Formula	Space group	Case	Theory	Remark	Energy of substitution [eV]
LiMg<sub>7</sub>	P-6m2, No. 187	Mg-site Cd (site 3 of 3), doped at 1 in 21, biaxially strained by +0.5% in the (0001) plane	LDA	doubtful: it includes the strain energy of another functional's geometry	-0.27
Ga<sub>3</sub>PAsSb	P3m1, No. 156	Sb-site Te, 1 out of 4	PBE+D3(BJ)	doubtful: it includes the strain energy of another functional's geometry	0.01
TiVGe<sub>4</sub>	F222, No. 22	vanadium-site Nb, 1 out of 6	r2SCAN+rVV10	doubtful: it includes the strain energy of another functional's geometry	-0.63
MnSe	R-3m	Sb substituting for Se, 1 in 14	PBEsol	-	1.93
Mo<sub>6</sub>InAs	Pm-3, No. 200	In-site Hg, 1 out of 4	PBE	doubtful: it includes the strain energy of another functional's geometry	0.75
C15 YIr2	Fd-3m	Pd substituting for Ir, 1 in 16	LDA	doubtful: it includes the strain energy of another functional's geometry	-0.01
tausonite (SrTiO<sub>3</sub>)	-	Sr-site Ca, 1 out of 8	r2SCAN	doubtful: the cell's symmetry or starting geometry may have kept it from a lower structure	0.38
zinc-blende ZnO	-	Zn-site Al, 1 out of 16	PBEsol	-	-3.06